We ran LDA on cubic Pd-Al-Ga compound Pd₄AlGa₃ [Im-3m] (remark: doubtful: it includes the strain energy of another functional's geometry) and found that its excess enthalpy over a mechanical mixture of Pm-3m PdAl and Pm-3m PdGa is 6.546 meV per atom.